First-principles data

At the r²SCAN+rVV10 level, a slab model of the monoclinic HfO₂ (1̄11) surface (P21/c, free-standing, 6 cation layers) (bare slab, 2 Al_Hf + 1 V_O per 44 Å² cell, Al in the middle layers) (remark: not checked against measurements; the k-mesh can miss a band edge) shows an IE (higher-E_vac face) of 6.87 eV, an ionisation energy on the lower-vacuum-level side of 6.81 eV, an electron affinity χ on the side with the higher vacuum level of 2.72 eV, a χ (surface with lower E_vac) of 2.66 eV and a computed band gap (counting any surface states) of 4.14 eV.
At the transition-state theory on HSE06-D3(BJ)//r²SCAN+rVV10 level, 3-hexyne adsorbed on a-HfO₂ (6.7 OH/nm²) (A = 1.19 nm² per cell) (remark: not checked against measurements; one patch of a glass that a learned potential made) shows an Arrhenius desorption activation energy of the intact molecule at 250 °C of 0.95 eV, a log10 of the rate constant for non-dissociative desorption in s⁻¹ at 150 °C of 5.7, a log10 of the rate constant for non-dissociative desorption in s⁻¹ at 250 °C of 7.9, a log10 of the rate constant for non-dissociative desorption in s⁻¹ at 350 °C of 9.3 and a log10 of the rate constant for non-dissociative desorption in s⁻¹ at 450 °C of 10.3.
At the r²SCAN level, an O atom (bonded to 1 In, 1 Ga and 1 Zn; 2.58 Å from the defect) at an O vacancy holding one H (charge +1; as H on metal; the missing O was bonded to 2 In and 1 Ga; nearest metals Ga at 1.8 Å, In at 2.3 Å, In at 2.4 Å, Ga at 3.3 Å and Zn at 3.4 Å) in amorphous InGaZnO4 of low density (4.75 g/cm³) (remark: such values missed their lab check; a learned potential made the glass) shows an electric quadrupole coupling constant C_Q of the O-17 nucleus of 5.28 MHz and an EFG tensor asymmetry of 0.42.
At the LAK + Boltzmann transport with a constant mean free path level, Hg₃NbF₆ [P3̄1m, no. 162] (r2SCAN lattice parameters and atomic positions) (remark: the same calculation in r2SCAN missed its lab check; without dispersion, so weakly bound layers or chains may lie too far apart; the mean Hall coefficient's sign depends on the scattering that is assumed; may not be converged; so anisotropic that a polycrystal's value can lie far from the mean; numerically unsure, as it hardly conducts in one direction) shows a 1/(e·abs(mean R_H)) at 295 K of 1.94 ×10²² cm⁻³.
According to B2GP-PLYP-D3(BJ)//ωB97X-D3(BJ), the gas-phase ion-pair formation e⁻ + AlCpMe2 → AlMe2⁺ + Cp⁻ + e⁻ (remark: not checked against measurements) has a thermochemical onset at 0 K of 7.64 eV.
At the r²SCAN level, an In atom (neighbours O at 2.13, 2.15, 2.17, 2.23, 2.32 and 2.36 Å; nearest metal Zn at 3.15 Å; 5.19 Å from the defect) at an O vacancy holding one H (charge 0; as H on metal; the missing O was bonded to 1 In and 2 Zn; nearest metals In at 1.7 Å, Zn at 2.2 Å, Zn at 2.5 Å, Zn at 2.6 Å and Zn at 3.1 Å) in a-InZnO (In:Zn = 1:5) (remark: not checked against measurements; a learned potential made the glass; this method's Ga and In couplings were 30 to 70% too small in two measured radicals; the isotropic part lacks core polarization; this form is never the stable one in HSE06) shows a ¹¹⁵In isotropic hyperfine coupling constant of -19.7 MHz, a smallest-magnitude principal value of the ¹¹⁵In hyperfine tensor of -18.1 MHz, a principal ¹¹⁵In hyperfine coupling constant of intermediate magnitude of -20.3 MHz and a principal ¹¹⁵In hyperfine coupling constant of greatest magnitude of -20.6 MHz.
At the r²SCAN level, an In atom (with a share of the trapped electrons; neighbours O at 2.11, 2.23, 2.27 and 2.32 Å; nearest metal Zn at 2.53 Å; 2.53 Å from the defect) at interstitial H (charge -1; as a hydroxyl; nearest metals Zn at 2.3 Å, In at 2.5 Å, In at 2.6 Å, In at 2.6 Å and In at 2.8 Å) in a-InGaZnO (In:Ga:Zn = 4:1:1) (remark: such values missed their lab check, which had only other elements; a learned potential made the glass; it may ionize in a larger cell; metals trap two of the electrons, and in HSE06 such forms are almost never as stable as charge +1) shows a C_Q(¹¹⁵In) of -320 MHz and an EFG tensor asymmetry of 0.17.
According to rev-vdW-DF2//r²SCAN+rVV10, the reaction O-H* + SiH3Me → O-SiH2Me* + H2 (SiH3Me = methylsilane) on amorphous SiO2 with 4.1 OH per nm² (1.45 nm² cell) (remark: r2SCAN+rVV10 missed its lab check on barriers; one patch of a glass that a learned potential made; the slab has a lower form) has an activation barrier from the adsorbed state of 1.50 eV and a TS energy relative to separated reactants of 1.02 eV.
At the optB88-vdW//rev-vdW-DF2 level, the reaction Rh(acac)3* → Rh(acac)2* + acac* on Rh(111) precovered with 2.5 CH3 per nm² (1.57 nm² cell, acac: acetylacetonate) (remark: the same calculation in rev-vdW-DF2 missed its lab check on clean surfaces' barriers; the layer rearranges into a higher form than its reference, and a lower one may exist; the search may have missed a lower arrangement of the layer; DFT didn't follow the whole path; the saddle is mainly another motion than the bond's breaking; the clean surface's value is doubtful) shows a transition-state destabilization relative to the clean surface, both energies referenced to the gas (positive = less stable) of 0.10 eV.
According to r²SCAN + a Boltzmann size-effect model, Nb2AlC MAX phase [P63/mmc] ((0001) top surface, current in that plane and perpendicular to [11-20], single crystal with fully diffuse surfaces) (remark: not checked against measurements; its bulk resistivity comes from a calculation that missed its lab check) has a resistivity of a 5 nm wide square wire at 295 K of 27.9 micro-ohm cm, a resistivity of a 10 nm wide square wire at 295 K of 19.8 micro-ohm cm and a resistivity of a 20 nm wide square wire at 295 K of 15.7 micro-ohm cm.
According to HSE06 on r²SCAN geometries, an O atom (bonded to 2 In, 1 Ga and 1 Zn at 1.88 to 2.31 Å) in a-InGaZnO (In:Ga:Zn = 2:1:1) (quenched, defect-free, sample ID 6) (remark: such values missed their lab check; a learned potential made the glass) has an electric quadrupole coupling constant C_Q of the O-17 nucleus of 2.73 MHz.
According to DD-PBE0 on HSE06 geometries, the Au-B pair (Au_Si–B_Si) in silicon (Si) (charge +1, spin 1/2, about C3v symmetry, nucleus: B with 3 Si at 2.06 Å and 1 Au at 2.23 Å, part of the defect and with the most spin) (remark: sensitive to the k-mesh) has an isotropic component of the boron-11 hyperfine interaction of 18.1 MHz, an A_dip(¹¹B) (A∥ = A_iso + 2A_dip) of 15.0 MHz, a C_Q(¹¹B) of 0.61 MHz and a spin density integrated over the atom's Voronoi cell of 0.244 electrons.
According to optB86b-vdW, a bilayer of WSSe (Se-W-S from the bottom) on WSe2 in AbA CbC stacking (sites lettered from the bottom, anions in capitals, strained to a common lattice) (remark: not checked against measurements) has a potential step ΔV (upper minus lower vacuum) of -709.2 mV, an interlayer shear mode (SM) frequency for rigid layers of 9.4 cm-1 and a wavenumber of the rigid-layer breathing mode of 23.8 cm-1.
According to vdW-DF2, COS adsorbed on bare RuAl(110) (coverage 1.00 per nm², intact) (remark: at best metastable, as a reacted form is lower in r2SCAN+rVV10) has a min. d(C–Ru), adsorbate C to surface Ru of 2.03 Å.
According to DD-RSH-CAM, interstitial As in alpha-Si3N4 [P31c] (remark: a lower state may be missing; this method missed its lab check on levels) has a luminescence band width at 300 K for capture of an electron by the defect with charge +1 of 0.80 eV.
According to RPBE//rev-vdW-DF2, CH3N(C)CH2CCH2 adsorbed on Ni(111) (remark: the same calculation in rev-vdW-DF2 missed its lab check) has a formation energy taking CH₄(g), NH₃(g) and H₂(g) as reference states of 7.28 eV.